Simulation summary

CaSc3Ge4 (calcium scandium germanide) [Pmm2, #25] by r2SCAN -> mass density 4.76 g/cm^3, cohesive energy per atom 4.51 eV atom⁻¹, DOS(E_F) 0.494 per eV per atom
Ba2ClF3 [P-3m1, #164] by r2SCAN -> mass density 4.88 g/cm^3, energy above the convex hull of competing phases 43 meV atom⁻¹, cohesive energy per atom 5.18 eV atom⁻¹
CuI with Li impurities at 10^19.5 cm⁻³, grown at 350 °C under conditions corresponding to 0.8 on a scale from anion-poor (0) to anion-rich (1) by HSE (33% exact exchange) with PBEsol spin-orbit shift -> acceptor level measured from the valence-band edge 0.150 eV
Cs2Mg2S3O12 [P6_3, #173], (0001) face by r2SCAN -> E_surf 0.19 J/m²
LaCuBiSb (lanthanum copper bismuth antimonide) [P4/nmm, #129] by r2SCAN -> atomic volume 26.1 Å^3/atom
ThAu2Cd [Fm-3m] by r2SCAN -> calculated VBM–CBM gap 0.00 eV
Nb10Ge7 [P-31m], interstitial He by r2SCAN -> interstitial helium binding energy -2.93 eV, relaxation volume Ω_rel of an interstitial helium atom 5.3 Å^3, Δμ_tot of the cell upon incorporation of a single He atom 0.00 μ_B
Ta2Se3 (tantalum selenide) [P-6m2, #187], nonmagnetic calculation by r2SCAN+rVV10 -> E_form -0.87 eV atom⁻¹